Simulation summary

Calculations on the (001) face of cubic BaNiSn (P2_13) (10.3 Å thick) with r2SCAN yield an electron work function of 3.01 eV.